r²SCAN predicts that monoclinic Mo₂GdCsO₈ (space group P2/c, #13) has a field gradient Vzz (Cs) of 6.89 ×10²¹ V/m², a field gradient's asymmetry (Cs) of 0.47, a quadrupole coupling size (Cs) of 0.571 MHz, a highest NQR line (Cs) of 0.120 MHz, a field gradient Vzz (Gd) of -12.8 ×10²¹ V/m² and a field gradient's asymmetry (Gd) of 0.06.
r²SCAN+rVV10 predicts that orthorhombic AsTe₂ (space group Pnma, #62) has a states at the Fermi level per eV per atom of its element (As 4s) of 0.021, a states at the Fermi level per eV per atom of its element (As 4p) of 0.21, a states at the Fermi level per eV per atom of its element (Te 5s) of 0.017 and a states at the Fermi level per eV per atom of its element (Te 5p) of 0.32.
r²SCAN+rVV10 predicts that monoclinic Al₂Ba₂S₅ (space group C2/c, #15) has an electron mass (at 15° from the normal to the ab plane) of 0.65 m_e, an electron mass (at 15° from a) of 0.87 m_e and an electron mass (along b) of 0.91 m_e.
r²SCAN predicts that Zr3Ni2Si4 (space group C2/m) (remark: metallic, and in good metals electrons carry most of the heat) has a bulk over shear modulus of 1.81, a longitudinal sound speed of 6.90 km/s, a transverse sound speed of 3.89 km/s, a mean sound speed of 4.33 km/s, a Debye temperature of 518 K and a minimum lattice thermal conductivity of 1.3 W/(m K).
r²SCAN predicts that tetragonal AlCo₄Y₂Ge₃ (space group P4̄m2, #115) has a formation energy of -0.5 eV/atom.
r²SCAN+U predicts that tetragonal Cu₃Sr₂O₄Br₂ (space group I4/mmm, #139) has an energy above hull of 4 meV/atom and a density of 4.85 g/cm³.
r²SCAN+rVV10 shifted to the HSE06 gap gives triclinic C₁₀H₄N₂S₂ (space group P1̄, #2) a theoretical onset above band gap of 0.40 eV, an onset of direct absorption at 10 per μm of 2.78 eV, a direct absorption at 589 nm of 0.00 per μm and an efficiency of an ideal solar cell 0.5 μm thick by direct absorption of 5.9 %.
r²SCAN gives BaSrTi2O6 (space group I4mm) an electron density of states mass of 1.2 m_e, an effective density of conduction states at 300 K of 3.4e+19 per cm³, a distance to the next conduction band of 0.24 eV, a hole mass of 1.5 m_e, a hole density of states mass of 2.8 m_e and an effective density of valence states at 300 K of 1.2e+20 per cm³.